DFT results

PBEsol+DMFT gives ZrPdSi (P63mc) a largest screened d-shell local moment in the paramagnetic phase of 0.015 μB, a largest instantaneous d-shell magnetic moment of 0.814 μB and a quasiparticle mass enhancement 1/Z of 1.009.
PBEsol+DMFT gives FePbGe (Ima2) a largest screened d-shell local moment in the paramagnetic phase of 1.365 μB, a largest instantaneous d-shell magnetic moment of 2.111 μB and a quasiparticle mass enhancement 1/Z of 3.558.
PBEsol+DMFT gives BaMnNiP2 (I-4m2) (+3% shear strain between [001] and [100]) a largest screened d-shell local moment in the paramagnetic phase of 0.641 μB, a largest instantaneous d-shell magnetic moment of 2.083 μB and a quasiparticle mass enhancement 1/Z of 1.441.
PBEsol+DMFT predicts that NiOBr (Pmmn) (lattice fixed to that of TiOBr) has a largest screened d-shell local moment in the paramagnetic phase of 0.924 μB, a largest instantaneous d-shell magnetic moment of 1.514 μB and a quasiparticle mass enhancement 1/Z of 3.002.
PBEsol+DMFT gives V2Ta4C3N3 (P3m1) a largest screened d-shell local moment in the paramagnetic phase of 0.268 μB, a largest instantaneous d-shell magnetic moment of 1.754 μB and a quasiparticle mass enhancement 1/Z of 1.132.
PBEsol+DMFT predicts that CoNiW2P4 (P-3m1) (shear strain of +3% between the [0001] and [1-100] directions) has a largest screened d-shell local moment in the paramagnetic phase of 0.089 μB, a largest instantaneous d-shell magnetic moment of 1.309 μB and a quasiparticle mass enhancement 1/Z of 1.119.
PBEsol+DMFT predicts that W2Mo2CrN5 (P3m1) (-1.5% uniaxial strain along [0001]) has a largest screened d-shell local moment in the paramagnetic phase of 1.672 μB, a largest instantaneous d-shell magnetic moment of 2.522 μB and a quasiparticle mass enhancement 1/Z of 1.979.
PBEsol+DMFT predicts that CaVO2 (C2/m) has a largest screened d-shell local moment in the paramagnetic phase of 2.883 μB and a largest instantaneous d-shell magnetic moment of 2.971 μB.
PBEsol+DMFT gives MgZr2Mo (P4/mmm) (+2.25% axial strain in the [001] direction) a largest screened d-shell local moment in the paramagnetic phase of 0.130 μB, a largest instantaneous d-shell magnetic moment of 1.722 μB and a quasiparticle mass enhancement 1/Z of 1.041.
PBEsol+DMFT gives Mn2GeSe4 (I-42m) a largest screened d-shell local moment in the paramagnetic phase of 4.698 μB and a largest instantaneous d-shell magnetic moment of 4.731 μB.
PBEsol+DMFT gives WMoN2 (P-6m2) (lattice fixed to that of NbMoN2) a largest screened d-shell local moment in the paramagnetic phase of 0.145 μB, a largest instantaneous d-shell magnetic moment of 1.722 μB and a quasiparticle mass enhancement 1/Z of 1.094.
PBEsol+DMFT predicts that ZrTa2Fe3 (P4/mmm) (biaxial ε∥ = -1.2%, (001) plane) has a largest screened d-shell local moment in the paramagnetic phase of 0.595 μB, a largest instantaneous d-shell magnetic moment of 1.772 μB and a quasiparticle mass enhancement 1/Z of 1.771.
PBEsol+DMFT gives TcPdO4 (P21/c) (lattice fixed to that of MnPdO4) a largest screened d-shell local moment in the paramagnetic phase of 0.700 μB, a largest instantaneous d-shell magnetic moment of 1.823 μB and a quasiparticle mass enhancement 1/Z of 1.657.
PBEsol+DMFT gives Mg4MnCd3S4Te4 (Cm) (under uniaxial strain of +4.5% in the [010] direction, other dimensions fixed) a largest screened d-shell local moment in the paramagnetic phase of 4.838 μB and a largest instantaneous d-shell magnetic moment of 4.855 μB.
PBEsol+DMFT gives Hf4MoSi3C8 (P3m1) a largest screened d-shell local moment in the paramagnetic phase of 0.278 μB, a largest instantaneous d-shell magnetic moment of 1.772 μB and a quasiparticle mass enhancement 1/Z of 1.129.
PBEsol+DMFT gives Cu4CoSn2S7 (C2) (remark: not the ground state) a largest screened d-shell local moment in the paramagnetic phase of 2.824 μB and a largest instantaneous d-shell magnetic moment of 2.871 μB.
PBEsol+DMFT predicts that Mn2Fe3Co2 (Cm) has a largest screened d-shell local moment in the paramagnetic phase of 2.047 μB and a largest instantaneous d-shell magnetic moment of 2.739 μB.
PBEsol+DMFT gives PtNiCuAl (Pmmm) a largest screened d-shell local moment in the paramagnetic phase of 0.044 μB, a largest instantaneous d-shell magnetic moment of 0.972 μB and a quasiparticle mass enhancement 1/Z of 1.231.
PBEsol+DMFT predicts that Nb2Si3C5 (I-4m2) has a largest screened d-shell local moment in the paramagnetic phase of 0.077 μB, a largest instantaneous d-shell magnetic moment of 1.619 μB and a quasiparticle mass enhancement 1/Z of 1.062.
PBEsol+DMFT gives FeSc2Si2 (P4/mbm) (lattice fixed to that of FeTi2Si2) a largest screened d-shell local moment in the paramagnetic phase of 0.469 μB, a largest instantaneous d-shell magnetic moment of 1.756 μB and a quasiparticle mass enhancement 1/Z of 1.452.
PBEsol+DMFT gives ScNb3C2P2 (P3m1) a largest screened d-shell local moment in the paramagnetic phase of 0.086 μB, a largest instantaneous d-shell magnetic moment of 1.686 μB and a quasiparticle mass enhancement 1/Z of 1.062.
PBEsol+DMFT predicts that VGaSe2 (R-3m) has a largest screened d-shell local moment in the paramagnetic phase of 0.540 μB, a largest instantaneous d-shell magnetic moment of 1.986 μB and a quasiparticle mass enhancement 1/Z of 1.462.
PBEsol+DMFT gives ilmenite-type LiNbO3 (+1.5% axial strain in the [1-100] direction) a largest screened d-shell local moment in the paramagnetic phase of 0.000 μB and a largest instantaneous d-shell magnetic moment of 1.365 μB.
PBEsol+DMFT predicts that Co2Ag3Al3 (P4/mmm) has a largest screened d-shell local moment in the paramagnetic phase of 0.388 μB, a largest instantaneous d-shell magnetic moment of 1.381 μB and a quasiparticle mass enhancement 1/Z of 1.674.